DFT results

PBE0-D3(BJ)//ωB97X-D3(BJ) run on gas-phase dissociative electron attachment e⁻ + Se(OH)(OMe) → Se(OH) + OCH3⁻ (remark: not checked against measurements) finished: minimum energy thermochemically required for the reaction at 0 K = 0.91 eV
PBE0-D3(BJ)//ωB97X-D3(BJ) run on dissociative electron ionisation of an isolated FeH₂ molecule into FeH⁺, atomic hydrogen and 2 outgoing electrons (remark: not checked against measurements) finished: minimum energy thermochemically required for the reaction at 0 K = 10.24 eV
B2GP-PLYP-D3(BJ)//ωB97X-D3(BJ) run on gas-phase reaction e + SiF₃(NH₂) → NH₂⁺ + SiF₃ + 2e (remark: not checked against measurements) finished: minimum energy thermochemically required for the reaction at 0 K = 16.11 eV
r²SCAN+rVV10 run on CH₂(ads) on a-SiO₂, OH site density 4.1 /nm², coverage 0.69 per nm², reacted: CH3 (with H from the surface, on O) (remark: this method missed its lab check; one small patch, and a learned potential made the glass; the surface is metastable, as it has a lower form; other products may be lower) finished: ΔE_ads, reactive, from the gas phase (exothermic < 0) = -3.85 eV
r²SCAN+rVV10 run on otherwise clean GaN(10-10), reaction OH* → O* + H* (decomposition of an adsorbed fragment; the group's H moves to a surface N atom that is three or more bonds from its site, and its O atom bonds to a surface Ga atom that is two bonds from its site) at two bonded surface atoms (Ga-OH and N-H), 1.32 nm² cell finished: Bader charge of reacting Ga (TS) = 1.58 e, Bader charge of reacting N (TS) = -1.53 e, Bader charge of reacting O (TS) = -1.23 e, Bader charge of reacting H (TS) = 0.48 e
HSE06 run on an O vacancy in amorphous In2O3, mean over sites, Fermi level at the conduction band minimum, against ½O2 (remark: a learned potential made the glass; not checked against measurements) finished: E_f (q = +2) = 1.88 eV
PBE0-D3(BJ)//ωB97X-D3(BJ) run on gas-phase dissociation Ru(NMe2)2 → Ru(NMe2) + NMe2 (remark: not checked against measurements) finished: bond dissociation energy (BDE) at 0 K = 2.81 eV
LAK on r²SCAN geometries run on amorphous InZnO_x (In/Zn = 2/1), Zn atom (bonded to 4 O; 1.87 Å from the defect) at an O vacancy (charge +2; the missing O was bonded to 3 In and 1 Zn; nearest metals Zn at 1.9 Å, In at 2.1 Å, In at 2.4 Å, In at 2.9 Å and In at 3.3 Å) (remark: such values missed their lab check; a learned potential made the glass; includes a lasting rearrangement of the glass) finished: ⁶⁷Zn quadrupole coupling C_Q (eQV_zz/h) = -11.5 MHz
r²SCAN+rVV10 run on atomic O adsorbed on hydroxylated monoclinic HfO2(-111), with 2.3 terminal OH and 2.3 bridging OH per nm², coverage of 0.76 nm⁻² (remark: not checked against measurements) finished: adsorption energy (negative if bound) = -2.61 eV, binding energy relative to ½ O₂ (negative = more stable than ½ O₂) = 0.23 eV
r2SCAN run on S at the Ir(111)/3C-SiC(111) coincidence interface with Si-terminated SiC, energetically preferred site, 0.77 nm² of interface per solute atom, 4:3 surface cells matched at 30°, mismatch strain of 1.9% and 1.9% taken up by SiC (remark: an idealized interface, with no sites tried inside the SiC) finished: shortest S-Si distance from the solute = 2.14 Å, shortest S-Ir distance from the solute = 2.26 Å, Bader charge on the S solute atom = -0.75 e, Voronoi volume of the S solute = 15.6 Å3
PBEsol run on single CuInP₂S₆-type layer of CuInP₂S₆, strain: -2% biaxial, structure: nonpolar, lattice: as in the polar phase (remark: not checked against measurements) finished: E − E_polar = 163.53 meV per 10-atom cell
CCSD(T)//ωB97X-D3(BJ) run on the gas-phase dissociative electron attachment e⁻ + SeH(SiH3) → SeH + SiH3⁻ (remark: not checked against measurements) finished: minimum energy thermochemically required for the reaction at 0 K = 1.81 eV